Calculated properties

1. methylated amorphous SiO2 (a model of SiOCH), with 2.8 Si-CH3 and 1.4 OH per nm², reaction O-H* + Ru(cymene)(chd) → O-Ru(chd)(cymene·H)* (Ru(cymene)(chd) = (1,3-cyclohexadiene)(p-cymene)ruthenium) at a full inhibitor layer of bis(dimethylamino)dimethylsilane (bound by SiMe2(NMe2)2 + H* → SiC4H12N* + C2H7N; 0.7 per nm²), 1.45 nm² cell, gas at 10 Pa: transition-state theory on rev-vdW-DF2//r2SCAN+rVV10 (remark: not checked against measurements; an unconfirmed saddle; one patch of a glass that a learned potential made; the product can fall back, so it assumes a further step that takes 1 s; the slab may have a lower form; with estimated vibrations) log10 of the site-normalized net reaction rate in s⁻¹ at 150 °C, with competing channels neglected -22.2, log10 of the site-normalized net reaction rate in s⁻¹ at 250 °C, with competing channels neglected -21.1, log10 of the site-normalized net reaction rate in s⁻¹ at 350 °C, with competing channels neglected -20.3
2. gas-phase dissociative electron attachment e⁻ + GeCl2(NMe2)2 → GeCl2(NMe2) + NMe2⁻: r2SCAN-D4//ωB97X-D3(BJ) (remark: not checked against measurements) thermodynamic energy threshold E_thr at 0 K 2.21 eV
3. bare Ru(0001) surface, C atom (in C4H12N2Ti; bonded to 3 H and N; one of 4 alike) of the adsorbed product of the step Ti(NMe2)3* → Ti(NMe2)2* + NMe2* (earlier: Ti(NMe2)4 dissociates at its bond to NMe2), adsorption density 0.99 nm⁻²: PBEsol ΔSCF on r2SCAN+rVV10 geometries (remark: its lab check passed, but had no case like this; the product may have lower forms) C 1s core-level binding energy relative to EF (calibrated against one experimental peak) 285.28 eV
4. OH/NH-covered β-Si3N4(0001), with 6.0 OH nm⁻² and 6.0 NH nm⁻², reaction BuSH → SBu* + H* (by S-H scission, opening one of the surface's Si-N bonds; BuSH = butanethiol), 1.50 nm² supercell: HSE06-D3(BJ)//r2SCAN+rVV10 (remark: not checked against measurements; the slab has a lower form) E(adsorbed products) − E(separated reactants) 0.96 eV